DFT-r2SCAN predicts that LuRu2In (space group Fm-3m) has a largest local moment of 0.18 μB, a magnetization of 0.06 T, an abs(P(E_F)) of 15 % and a magnetic energy difference ΔE = E_other − E_FM (lowest-energy other order) of 1 meV per magnetic atom.
DFT-PBE predicts that Li4CuAlS4 (space group P21/m) has a density ρ of 2.50 g/cm³ and a cohesive energy (E_coh) of 3.70 eV per atom.